Simulation summary

Task: estimate the r2SCAN result for Sn7Sr16PoO32 (space group P2/m, #10).
Answer: magnetic moment 0.0 μB per atom

Task: estimate the r2SCAN result for HfNbO4 (space group C2/m).
Answer: magnetic moment 0.0 μB per atom

Task: estimate the r2SCAN+U result for Pt3NiCdO8 (space group R-3m, #166).
Answer: magnetic moment 0.0 μB per atom

Q: What does r2SCAN+rVV10 give for BSe (space group Cmc21)?
A: The magnetic moment is 0.0 μB per atom.

Task: estimate the r2SCAN result for Os4ThNa2Si2P2 (space group Immm, #71).
Answer: magnetic moment 0.0 μB per atom

Q: What does r2SCAN+rVV10 give for zirconium trisulphide (space group P2_1/m, #11)?
A: The magnetic moment is 0.0 μB per atom.

Q: What does r2SCAN give for Tl23HgP12O42 (space group P3, #143)?
A: The magnetic moment is 0.0 μB per atom.

Q: What does r2SCAN give for CuReO4 (space group Pnma)?
A: The magnetic moment is 0.0 μB per atom.

Q: What does r2SCAN+rVV10 give for Sn4Ni4ZrTh3 (space group P-43m, #215)?
A: The magnetic moment is 0.0 μB per atom.

Task: estimate the PBEsol result for Sn3Nb (space group P4_2/mnm, #136).
Answer: magnetic moment 0.0 μB per atom

Task: estimate the r2SCAN+rVV10 result for Ti2YCsO6 (space group P4/mmm, #123).
Answer: magnetic moment 0.0 μB per atom

Q: What does r2SCAN give for TiZn2GeO6 (space group R3, #146)?
A: The magnetic moment is 0.0 μB per atom.

Task: estimate the r2SCAN result for Li3MgTaO5 (space group P-1).
Answer: magnetic moment 0.0 μB per atom

Task: estimate the r2SCAN result for Ta4Hf4GeSi8As3SeS3 (space group P4mm, #99).
Answer: magnetic moment 0.0 μB per atom

Q: What does r2SCAN+rVV10 give for Bi4Si3Se12 (space group I-43d, #220)?
A: The magnetic moment is 0.0 μB per atom.

Q: What does r2SCAN+rVV10 give for BiAl4Sb3 (space group I-42m, #121)?
A: The magnetic moment is 0.0 μB per atom.

Q: What does HSE06+D3 give for Cd2O2HF (space group R-3m, #166)?
A: The magnetic moment is 0.0 μB per atom.

Q: What does r2SCAN give for CuPt14Ge (space group P2/m, #10)?
A: The magnetic moment is 0.0 μB per atom.

Task: estimate the r2SCAN result for Ca9Ge2S8 (space group P2).
Answer: magnetic moment 0.0 μB per atom

Task: estimate the r2SCAN result for Ta8Ag9O24 (space group R-3, #148).
Answer: magnetic moment 0.0 μB per atom

Task: estimate the r2SCAN result for CaCdGe2N4 (space group I-4).
Answer: magnetic moment 0.0 μB per atom

Q: What does r2SCANh give for AgZn7Ta16O48 (space group C2/m) (remark: the magnetic order is undecided)?
A: The magnetic moment is 0.0 μB per atom.

Q: What does HSE06 give for NaBa5GeBiO2 (space group Pnnm, #58)?
A: The magnetic moment is 0.0 μB per atom.

Q: What does PBEsol give for La3SbTe3 (space group R3c, #161)?
A: The magnetic moment is 0.0 μB per atom.

Task: estimate the r2SCAN result for MgBaCs2H6 (space group Fm-3m, #225).
Answer: magnetic moment 0.0 μB per atom

Task: estimate the r2SCAN result for Lu2LaO3N (space group Pnma, #62).
Answer: magnetic moment 0.0 μB per atom

Task: estimate the r2SCANh result for Cs3NaCu2Te2S (space group Cmcm).
Answer: magnetic moment 0.0 μB per atom

Q: What does HSE06+D3 give for GaBePSe (space group R3m, #160)?
A: The magnetic moment is 0.0 μB per atom.

Task: estimate the HSE06 result for InHgMgCuTe4 (space group I-4, #82).
Answer: magnetic moment 0.0 μB per atom

Task: estimate the r2SCAN+rVV10 result for In2Cs2SiP4 (space group Ibam, #72).
Answer: magnetic moment 0.0 μB per atom

Task: estimate the HSEsol result for olivine-type GaYCaO4.
Answer: magnetic moment 0.0 μB per atom

Task: estimate the r2SCAN result for Cu3RhH (space group P4/mmm, #123).
Answer: magnetic moment 0.0 μB per atom